Simulation summary

Compound	Case	Functional	Remark	Result
4H-SiC	complex of C on the Si site and a P dopant on a Si site, 4H polytype, charge +1, C1 symmetry, local vibrational mode: the 4th highest of 7, mostly of atoms other than the defect's C and P, in a phonon gap	DFT-r2SCAN	its lab check passed, but had no case like this	harm. freq. 698 1/cm; harmonic vibrational wavenumber after ¹²C → ¹³C isotopic substitution of the defect's C 696 1/cm
lithium–cobalt neutral-atom pair in isolation	lowest state found, referenced to the free atoms	scalar-relativistic Hartree-Fock	not checked against measurements	interatomic potential energy U(r) at r = 0.07 Å 10052.8 eV; interatomic potential energy U(r) at r = 0.1 Å 5909.3 eV; interatomic potential energy U(r) at r = 0.125 Å 4144.2 eV; interatomic potential energy U(r) at r = 0.15 Å 3046.7 eV; interatomic potential energy U(r) at r = 0.2 Å 1776.5 eV; interatomic potential energy U(r) at r = 0.25 Å 1098.2 eV
In-Ga-Zn oxide (amorphous, 2:1:1 metal atomic ratio)	18 Ga atoms, no defects, quench #3	DFT-r2SCAN	not checked against measurements; a learned potential made the glass	site-to-site standard deviation of the initial-state gallium 1s core-level shift 0.24 eV; most negative Ga 1s core-level binding-energy shift from the average (initial-state approximation) -0.39 eV; highest Ga 1s binding energy shift from the atoms' average in the initial-state approximation 0.47 eV
reaction star-C4* → CCC* + C* on Si-terminated tetragonal WSi2(112)	star-C4: three bare carbon atoms around a fourth	optB88-vdW//rev-vdW-DF2	the same calculation in rev-vdW-DF2 missed its lab check; the surface itself rearranges	activation energy (E_a) relative to the adsorbed reactant state 0.74 eV